First-principles data

DFT-r2SCAN run on CrRh2 (P63/mmc), (0001) surface, 12.7 Å film finished: surface energy per unit area = 1.49 J/m^2
DFT-r2SCAN run on Rb2PdF2Cl2 (Cmmm), neutral Cl interstitial, 28-atom cell, from the pure elements finished: defect formation energy = 0.38 eV
mBEEF run on CdHg4SSe4 (Imm2) (remark: doubtful: it includes the strain energy of another functional's geometry) finished: formation energy = -0.29 eV per atom
PET-OMat-S (machine-learned potential) run on Ag2AlGaTe4 (P21) finished: formation energy = -0.28 eV per atom
r2SCAN+D3(BJ) run on Al6P5Sb (C2), (100) face, 17.7 Å thick layer finished: surface energy per unit area = 1.16 J/m^2
r2SCAN+D3(BJ) run on Hf2Zr2S5Se3 (Pm), neutral antisite sulfur on the selenium sublattice (site 3 of 3), supercell of 24 atoms finished: calculated largest gap near E_F = 0.817 eV, calculated ε(lowest unoccupied) − ε(highest occupied) = 0.817 eV
vdW-DF2 run on YTa15Se8 (I4mm) finished: DOS near E_F (about ±0.4 eV) = 0.561 states/eV per atom
DFT (LDA) run on Mg8LaSb6 (R-3), (10-11) face, 13.3 Å thick layer (remark: doubtful: it includes the strain energy of another functional's geometry) finished: surface energy per unit area = 0.72 J/m^2
DFT-r2SCAN run on CrWCN (P3m1), (11-20) face, 5.6 Å thick layer finished: calculated energy band gap = 0.00 eV
r2SCAN+SOC run on CdSiN2 (Pna21), (010) face, 16.7 Å thick layer (remark: doubtful: it includes the strain energy of another functional's geometry) finished: surface energy per unit area = 1.92 J/m^2
DFT-HSE06 run on ordered Cs0.75Rb0.25Br (I4/mmm), neutral rubidium self-interstitial, pure-element reservoirs, 32-atom supercell (remark: doubtful: it includes the strain energy of another functional's geometry) finished: defect formation energy = 2.06 eV
DFT-r2SCAN run on rock-salt GaTe, (110) face, 6.1 Å thick layer finished: surface energy per unit area = 0.45 J/m^2